DFT results

Al$_{3.5}$Ni$_{0.5}$C$_{3}$ [R$\bar{3}$m], random solid solution / r²SCAN / atomic volume 11.3 Å³ per atom
Hg$_{x}$Ge$_{1-x}$Te (x = 0.733) [F$\bar{4}$3m], random solid solution / r2SCAN+rVV10 (remark: The cell didn't keep the structure that is given, since its atoms moved up to 1.0 Å from their sites and it was strained by 5%, so its values are those of a distorted form) / atomic volume 33.5 Å³ per atom